Simulation summary

Sr4Ag2Zn (R-3m) / r2SCAN / λ_dip (reflectance): 480 nm / reflectivity at the dip wavelength: 38 %